{"formula": "rutile-structured TiO₂ with Ti-site co-substitution of 1 Dy and 1 Ta per 8-f.u. supercell", "case": "lowest-energy configuration found, relaxed at zero stress, space group Cm, ideal rutile axes a ≤ b, single domain, clamped, 0 K", "xc": "DFT (LDA)", "remark": "the same calculation in r2SCAN+rVV10 missed its lab check; the cell is polar, so this may be a frozen ferroelectric's response; its symmetry isn't settled; undoped rutile TiO2 comes out much too soft", "b-axis large-signal dielectric constant κ for a ±1 MV/cm field swing": 108, "electric-field-induced polarisation at 1 MV/cm along the stiffer of +b and −b [μC/cm2]": 9.49, "b-axis energy storage density (ESD) at 1 MV/cm in the stiffer sense [J/cm³]": 4.59, "b-axis polarization induced by a 1 MV/cm field of the softer polarity [μC/cm2]": 9.54, "W_st (1 MV/cm, E ∥ b, softer sense) [J/cm³]": 4.67}